Formula & Case & Theory & Remark & Result \\
\hline
S-decorated O vacancy near the interface of amorphous Al$_{2}$O$_{3}$ on amorphous InGaZnO$_{4}$ & 0.7 Å from interface 2 on the amorphous InGaZnO$_{4}$ side & TASK & one site in one model; a metastable level in HSE06; the glass itself may hold the carrier; the passivant doesn't stay bonded at the defect; includes a wider rearrangement of the stack; an unsure charge correction; its depth differs with its charge; the same calculation in HSE06 missed its lab check & thermodynamic transition level ε(+6/+5) relative to the valence band maximum of amorphous InGaZnO$_{4}$ 2.43 eV; thermodynamic transition level ε(+5/+4) relative to the valence band maximum of amorphous InGaZnO$_{4}$ 0.93 eV \\
N replacing O near the interface of an amorphous SiO$_{2}$ layer on amorphous InGaZnO$_{4}$ & site with 2 Si and 1 Zn neighbors in amorphous SiO$_{2}$, 1.3 Å away from interface 1 & TASK & one site in one model; one charge is only metastable; the same calculation in HSE06 missed its lab check & thermodynamic transition level ε(+1/0) relative to the valence band maximum of amorphous InGaZnO$_{4}$ -0.28 eV \\
interstitial O near the interface of amorphous HfO2 on amorphous InGaZnO4 & 0.0 Å into the amorphous HfO2 from interface 1, bonded to 2 O at charge +2, bonded to 1 Ga + 1 Hf + 1 Zn at charge -2 & DFT (r2SCAN) & one site in one model; one charge is only metastable; includes a wider rearrangement of the stack; the defect moves or rebonds away from this site; the same calculation in HSE06 missed its lab check & thermodynamic transition level ε(0/-1) relative to the valence band maximum of amorphous InGaZnO$_{4}$ 1.96 eV \\